DFT results

Calculations on the (110) surface plane of tetragonal Y3Co2Zn (space group P4/mmm, no. 123) (film thickness 9.4 Å) with DFT-LDA (remark: doubtful: it includes the strain energy of another functional's geometry) yield a surface energy of 1.49 J/m2.